one HCl molecule on free-standing graphene with a ten-atom hole (two fused rings) whose 8 rim atoms each carry one H by RPBE-D3(0) on r2SCAN+rVV10 geometries (remark: r2SCAN+rVV10 missed its lab check on the few such cases measured; partly strain, at r2SCAN+rVV10's lattice constant; only a gas that has settled in a well meets a barrier) => transition-state energy E_TS for crossing the membrane, relative to the free gas -0.109 eV